Calculated properties

crystal & symmetry & method & result \\
\hline
MnAuZn & I4mm & r²SCAN & abs(m$_{spin}$) on Mn (SOC) 4.18 μB; total spin mag. moment incl. SO coupling 4.39 μB per formula unit \\
Ba$_3$Cr$_2$SbO$_9$ & Ama2 & r²SCAN+U & abs(m$_{spin}$) on Cr (SOC) 2.11 μB; total spin mag. moment incl. SO coupling 5.00 μB per formula unit \\
UTl$_{2}$KTe$_{4}$ & P2/m, No. 10 & r²SCAN+rVV10 & abs(m$_{spin}$) on U (SOC) 1.89 μB; total spin mag. moment incl. SO coupling 1.75 μB per formula unit \\
Na$_2$HgF$_6$ & Pnnm & r²SCAN & abs(m$_{spin}$) on Hg (SOC) 0.58 μB; abs(m$_{spin}$) on F (SOC) 0.23 μB; total spin mag. moment incl. SO coupling 1.96 μB per formula unit \\